| crystal | symmetry | case | functional | remark | result |
|---|---|---|---|---|---|
| Ba(O2)2 | P-1 | (10-1) surface | r2SCAN | - | ionization energy 4.40 eV |
| Hf4SrN6 | Cmcm | - | r2SCAN | - | ρ 10.24 g/cm³; energy above the convex hull of competing phases -41 meV atom⁻¹; crystal binding energy relative to isolated atoms 6.91 eV atom⁻¹ |
| Tl2Sc2Y2O | I4/mmm | - | r2SCAN+rVV10 | - | formation enthalpy -1.36 eV atom⁻¹ |
| CrCo4 | I4/m | (231) surface | r2SCAN | - | E_surf 2.38 J/m^2 |
| SnZrF6 | P2/c | (010) slab | r2SCAN | - | E_surf 0.10 J/m^2 |
| AlZnAu2 | Fm-3m | - | r2SCAN | - | G-modulus 17 GPa; elastic modulus (E) 48 GPa |
| tetragonal spinel LiZnNbO4 | P4322 | - | HSE06 | - | theoretical direct band gap 4.73 eV |
| MoNb17Ti6O36 | P1 | - | r2SCANh | the magnetic order is undecided | largest site-resolved magnetic moment 0.55 Bohr magnetons; saturation magnetization 0.01 T |
| Tb2C3N6 | R-3c | - | r2SCAN | - | ρ 4.01 g/cm³; energy above the convex hull of competing phases 19 meV atom⁻¹ |
| LuMnSn2 | Pbam | - | r2SCAN | - | ρ 8.81 g/cm³; energy above the convex hull of competing phases -21 meV atom⁻¹; crystal binding energy relative to isolated atoms 3.93 eV atom⁻¹; total DOS at the Fermi energy 0.46 per eV per atom |
| AlRh2Ca2 | Immm | - | r2SCAN | - | G-modulus 34 GPa; elastic modulus (E) 89 GPa |
| ZnMg2Sb2 | P3m1 | - | r2SCAN | - | ρ 4.81 g/cm³; energy above the convex hull of competing phases 19 meV atom⁻¹; crystal binding energy relative to isolated atoms 2.34 eV atom⁻¹ |
| Sc3In | Pm-3m | - | r2SCAN | - | bulk modulus B 66 GPa |
| K2Co3V2O10H2 | C2/m | - | r2SCAN+U | - | ρ 3.76 g/cm³; energy above the convex hull of competing phases -19 meV atom⁻¹ |
| Bi2O5S | P1 | - | HSE06 | - | V/N 14.8 Å³ per atom |
| CrB-type VB | Cmcm | (111) surface | r2SCAN+rVV10 | - | E_vac − E_F 4.72 eV |
| n = 3 Ruddlesden–Popper Ti3Sr4O10 | - | Na interstitial | r2SCAN | may include the filling of a band | binding energy E_b of one inserted Na atom -1.88 eV; insertion voltage V_ins (one Na atom added) -1.88 V |
| MnNa4O4 | P-1 | - | harmonic phonons (r2SCAN+U, with PBEsol+U's Born charges) | - | minimum Γ-point optical phonon frequency using r2SCAN with a Hubbard U correction (imaginary modes negative) 105 cm-1; ω_max(Γ) (r2SCAN+U, no LO-TO splitting) 715 cm-1; minimum phonon frequency over cell-doubling q-points calculated with r2SCAN+U (negative values indicate imaginary modes) 53 cm-1; frequency of the most unstable phonon mode from r²SCAN+U (negative, or 0 if all modes are stable) 0 cm-1; highest lattice vibrational frequency from r2SCAN with a Hubbard U correction 758 cm-1; centroid of the r2SCAN+U phonon DOS 291 cm-1 |
| Al7Ta6 | R-3m | (01-12) slab, slab: large | r2SCAN | - | E_ad of H using r²SCAN -0.78 eV |
| Mo2Hg2TeO9 | P21/c | - | r2SCAN+rVV10 | with most of the surface rearranged | elongation of the Wulff shape 1.01; flatness of the equilibrium crystal habit 1.31; area fraction of the dominant facet family in the Wulff shape 40 %; mean surface energy of the equilibrium morphology 0.56 J/m^2; 5 nm particle formation energy -1.475 eV atom⁻¹; Wulff shape sphericity Ψ 0.91 |
| ScW24Mo7 | Fm-3m | - | r2SCAN | - | ρ 16.71 g/cm³; energy above the convex hull of competing phases 10 meV atom⁻¹; crystal binding energy relative to isolated atoms 7.33 eV atom⁻¹; total DOS at the Fermi energy 0.36 per eV per atom |
| Al8In3AsP12 | P1 | - | r2SCAN | - | ρ 3.17 g/cm³; energy above the convex hull of competing phases 68 meV atom⁻¹; crystal binding energy relative to isolated atoms 3.84 eV atom⁻¹ |
| Rb3Mo2Cl9 | P63/mmc | (10-10) surface | the study of adsorption in HSE06 (starting from r2SCAN's structures) | - | energy of adsorption of CO from the Heyd–Scuseria–Ernzerhof (HSE06) functional -0.11 eV |
| CuHg2BSe4 | I-4 | - | r2SCAN+rVV10 | - | ρ 7.43 g/cm³; energy above the convex hull of competing phases 38 meV atom⁻¹; crystal binding energy relative to isolated atoms 3.02 eV atom⁻¹; total DOS at the Fermi energy 0.00 per eV per atom |
| Ir3ZrMg2 | Cmmm | (110) slab | r2SCAN | - | E_surf 2.23 J/m^2 |
| BiYO4 | P2/c | - | r2SCAN | - | formation enthalpy -2.21 eV atom⁻¹ |
| CuAu-type GaInAs2 | - | - | the study of doping limits (r2SCAN, against HSE06's band edges) | - | n-type Fermi-level limit below E_C -0.91 eV; p-type pinning level E_pin − E_VBM -0.66 eV |
| In8Cu7TlS16 | I-4 | element: Tl | a learned potential, harmonic, on a structure that the potential relaxed and DFT didn't | - | lowest zone-center optical phonon frequency (MLIP, imaginary shown as negative) -35 cm-1; highest Γ-point phonon frequency without LO-TO splitting (machine-learning potential) 357 cm-1; MLIP-predicted frequency of the softest cell-doubling mode (negative for an unstable mode) -36 cm-1; frequency of the most unstable phonon mode with a machine-learned interatomic potential (negative, or 0 if all modes are stable) -36 cm-1; maximum phonon frequency (machine-learning potential) 359 cm-1 |
| MnLi2TeO6 | R3 | - | r2SCAN+U | - | V/N 9.4 Å³ per atom |
| Cu4ScAl3S8O32 | C2/m | (100) slab | r2SCAN | - | E_surf 0.38 J/m^2 |
| Ga2MgSiN4 | I-42m | - | PBEsol | - | formation enthalpy -0.90 eV atom⁻¹ |
| PbBi4Te7 | P-3m1 | - | the study of doping limits (r2SCAN+rVV10, against HSE06's band edges) | - | n-type Fermi-level limit below E_C 0.17 eV; p-type pinning level E_pin − E_VBM 0.19 eV |